## Ru<sub>2</sub>ScSi (Cmcm, No. 63)
r²SCAN results
Ru–Si nearest-neighbor distance: 2.42 angstrom
Sc–Ru nearest-neighbor distance: 2.82 angstrom

## GaLi<sub>2</sub>Pd (F-43m, No. 216)
r²SCAN results
Li–Ga nearest-neighbor distance: 2.62 angstrom
Li–Pd nearest-neighbor distance: 2.62 angstrom

## HfCu2 (I4/mmm)
r²SCAN results
nearest-neighbour Cu–Cu distance: 2.60 angstrom
Hf–Cu nearest-neighbor distance: 2.69 angstrom

## Cl<sub>3</sub>F<sub>3</sub>In<sub>2</sub>Np (Amm2, No. 38)
r²SCAN results
Np–F nearest-neighbor distance: 2.32 angstrom
Np–Cl nearest-neighbor distance: 2.76 angstrom
In–F nearest-neighbor distance: 2.91 angstrom

## O<sub>4</sub>PtSn (Cmmm, No. 65)
r²SCAN results
Pt–O nearest-neighbor distance: 1.99 angstrom
Sn–O nearest-neighbor distance: 2.05 angstrom

## BaCaSi (P-62m, No. 189)
r²SCAN results
Ca–Si nearest-neighbor distance: 3.09 angstrom
Ba–Si nearest-neighbor distance: 3.44 angstrom

## Mg4Ni2In3 (C2/m)
r²SCAN results
Mg–Ni nearest-neighbor distance: 2.65 angstrom
Ni–In nearest-neighbor distance: 2.66 angstrom

## Li<sub>3</sub>P<sub>11</sub> (Cm, No. 8)
r²SCAN results
nearest-neighbour P–P distance: 2.17 angstrom
Li–P nearest-neighbor distance: 2.49 angstrom

## BaMg<sub>2</sub>Sn<sub>2</sub>Zn<sub>2</sub> (R-3m, No. 166)
r²SCAN results
nearest-neighbour Zn–Zn distance: 2.61 angstrom
Mg–Zn nearest-neighbor distance: 2.77 angstrom
Zn–Sn nearest-neighbor distance: 2.88 angstrom
Ba–Sn nearest-neighbor distance: 3.56 angstrom

## MnFeNi14 (P4/mmm)
r²SCAN results
nearest-neighbour Ni–Ni distance: 2.45 angstrom
Fe–Ni nearest-neighbor distance: 2.48 angstrom
Mn–Ni nearest-neighbor distance: 2.48 angstrom

## CuF<sub>11</sub>Pd<sub>2</sub> (Ibam, No. 72)
r²SCAN+rVV10 results
Pd–F nearest-neighbor distance: 1.84 angstrom
Cu–F nearest-neighbor distance: 1.85 angstrom

## AlGaMgSc (Pmmm, No. 47)
r²SCAN results
Mg–Al nearest-neighbor distance: 2.94 angstrom
Sc–Ga nearest-neighbor distance: 2.94 angstrom

## CaSc3Se4 (P4/mmm)
r²SCAN results
Sc–Se nearest-neighbor distance: 2.66 angstrom
Ca–Se nearest-neighbor distance: 2.79 angstrom

## Cr3RhN (Pm-3m)
r²SCAN results
Cr–N nearest-neighbor distance: 1.96 angstrom
Cr–Rh nearest-neighbor distance: 2.78 angstrom

## Br<sub>4</sub>MnNa (C2/c, No. 15)
r²SCAN+U+rVV10 results
Mn–Br nearest-neighbor distance: 2.47 angstrom
Na–Br nearest-neighbor distance: 2.87 angstrom

## Nd<sub>2</sub>O<sub>11</sub>Te<sub>4</sub> (C2/c, No. 15)
r²SCAN results
Te–O nearest-neighbor distance: 1.84 angstrom
Nd–O nearest-neighbor distance: 2.38 angstrom